First-principles data

compound & symmetry & system & method & remark & result \\
\hline
amorphous In-Ga-Zn oxide (In:Ga:Zn = 2:1:2) & - & O vacancy (charge +1; the missing O was bonded to 2 Ga and 1 Zn; nearest metals Ga at 1.6 Å, Zn at 2.2 Å, Ga at 2.7 Å, Zn at 2.9 Å and Ga at 3.4 Å) & HSE06 & not checked against measurements; a learned potential made the glass & energy relative to the mean of the two neighbouring charge states (positive if this form is never stable) 0.02 eV \\
the gas-phase dissociation SbF2Br → SbFBr + F & - & - & ωB97M-V//ωB97X-D3(BJ) & not checked against measurements & bond dissociation energy at 0 K 4.71 eV \\
gas-phase reaction SiF3I → SiF3 + I & - & - & CCSD(T)//PBE0-D3(BJ) & - & reaction enthalpy at 298 K 328.5 kJ/mol \\
α-PbO₂-type TiO₂ supercell of 8 formula units with 1 Ti replaced by Pb and another 2 by Ta & - & stress-free P1 structure, lowest-energy arrangement identified & HSE06 on r2SCAN+rVV10 geometries & not checked against measurements; the α-PbO2-type cell is partly reconstructed; the α-PbO2-type cell's phonons weren't tested & theoretical band gap 2.83 eV \\
neutral As atom interacting with a neutral Kr atom in vacuum & - & lowest electronic state found, relative to the separated-atom limit & scalar-relativistic CCSD(T) & not checked against measurements & interaction energy (2 Å apart) 4.172 eV; interaction energy (2.2 Å apart) 2.647 eV; interaction energy (2.4 Å apart) 1.995 eV; interaction energy (2.6 Å apart) 1.151 eV; interaction energy (2.8 Å apart) 0.631 eV; interaction energy (3 Å apart) 0.335 eV \\
one added water molecule (whole or as two hydroxyls) in amorphous In-Zn oxide (In:Zn = 5:1) & - & at a site beside a void where it rests at charge 0 as two hydroxyls, with O bonded to In at 2.17 Å, In at 2.30 Å, In at 2.34 Å, and O bonded to In at 2.17 Å, In at 2.32 Å, In at 2.58 Å & r²SCAN & a learned potential made the glass; not checked against measurements, and a related check on crystals missed; one site in one model & energy as two hydroxyls less that as the whole molecule -0.18 eV \\
substitutional nitrogen impurity (N_O) in low-density (4.75 g cm⁻³) amorphous InGaZnO₄ & - & O site, originally CN = 3 with r(O–Ga) = 1.86, 1.89 Å and r(O–In) = 2.23 Å & r²SCAN & a learned potential made the glass; not checked against measurements, and a related check on crystals missed; one site in one model & reaction energy of filling the O vacancy (negative if favourable) (from ½N2, charge 0 when empty and -1 when filled, Fermi level at the conduction band minimum) -0.34 eV; reaction energy of filling the O vacancy (negative if favourable) (from ½N2, charge +2 when empty and -1 when filled, Fermi level at the conduction band minimum) -0.47 eV \\
a-In–Ga–Zn–O with cation ratio In:Ga:Zn = 2:3:1 & - & Ga atom (bonded to 5 O; 2.93 Å from the defect) at an O vacancy holding two H (charge 0; as two H on metals; the missing O was bonded to 2 In, 1 Ga and 1 Zn; nearest metals In at 1.8 Å, Ga at 2.1 Å, Zn at 2.4 Å, In at 2.4 Å and In at 3.4 Å) & LAK on r2SCAN geometries & such values missed their lab check; a learned potential made the glass & quadrupole coupling C_Q of ⁷¹Ga 12.6 MHz \\
OH-terminated amorphous HfO₂ (6.7 OH nm⁻²) & - & tetrakis(dimethylamido)hafnium adsorbed on a full inhibitor layer of butylamine (bound by BuNH2 + OH* → C4H10N* + H2O; 4.2 per nm²), less one molecule per cell,, 1.19 nm² surface unit cell, gas-phase pressure of 10 Pa & transition-state theory on HSE06-D3(BJ)//r2SCAN+rVV10 & not checked against measurements; one patch of a glass that a learned potential made; the adsorbed precursor has a lower state, perhaps behind a barrier; with estimated vibrations & log10 of the equilibrium fractional coverage by the intact molecule, ignoring reactions (250 °C) -7.4 \\
gaseous Si(GeH3)F3 & - & name: trifluoro(germyl)silane & binary-encounter-Bethe (BEB) theory on Hartree-Fock orbitals with an ωB97M-V threshold & not checked against measurements & peak total electron-impact ionization cross section 8.76 Å²; electron energy at the peak of the ionization cross section 88 eV \\
a-SiO₂ (4.1 Si-CH₃/nm²) & - & O atom (in C2H4O2; bonded to C, and to Si of the surface) of reacted acetic acid (turned into C3H7O2 (with CH3 from the slab, on Si)), adsorption density 0.69 nm⁻² & HSE06 ΔSCF on r2SCAN+rVV10 geometries & its lab check passed, but had no case like this; one small patch, and a learned potential made the glass; other products may be lower & core-level O 1s binding energy (from the vacuum level of the adsorbate-free surface, calibrated to one measured line) 536.71 eV; core-level O 1s binding-energy shift (relative to the substrate's own line) -0.57 eV \\
a-InZnO (In:Zn = 1:3) & - & O atom (bonded to 3 In and 1 Zn; 3.52 Å from the defect) at an O vacancy (charge +2; the missing O was bonded to 1 In and 3 Zn; nearest metals Zn at 2.1 Å, In at 2.2 Å, Zn at 2.3 Å, Zn at 2.4 Å and In at 3.4 Å) & r²SCAN & such values missed their lab check; a learned potential made the glass; includes a lasting rearrangement of the glass & quadrupole coupling C_Q of ¹⁷O 2.61 MHz; field-gradient asymmetry η 0.65 \\
HF₂⁻-mediated Y–O bond scission in the Y₂O₃ model cluster Y(OH)₂(H₂O)-OY(OH)₂(H₂O) in water & - & 3 additional explicit H₂O, etchant at 1 mol L⁻¹, path starting with binding of the new group at the metal center & PBE0-D3(BJ)/SMD//B3LYP-D4 & this method missed its lab check; the metal has fewer neighbors than in many solids, so may react far more easily than its film; the metal may hold too few waters; ωB97M-V's barriers on metals are below measured ones; forms with a further bridge, which can be much lower, were left out & Gibbs energy barrier at 25 °C (largest rise from the reactants or any minimum reached first) 37.1 kJ/mol; log10 of the Eyring rate per bond in s⁻¹ (25 °C, 1 mol/L of etchant) 6.3 \\
Zr4Al3 & P6/mmm & Zr vacancy & PBEsol & the same calculation in r2SCAN missed its lab check on diffusion in compounds & effective formation energy (stoichiometric crystal at 300 °C) 2.25 eV \\
gaseous AlMe & - & name: methylaluminium & ωB97M-V//ωB97X-D3(BJ) & - & vertical ionization energy 7.77 eV; adiabatic ionization energy 7.74 eV \\
cleavage of the SiI₃–Cl bond in gas-phase SiClI₃ & - & - & ωB97M-V//ωB97X-D3(BJ) & not checked against measurements & bond dissociation energy at 0 K 4.36 eV \\